AlInLi₂SeS₃ in #8 by HSE06 => mean distance from Se to its 4 nearest neighbours 2.502 Å, mean distance from S to its 4 nearest neighbours 2.401 Å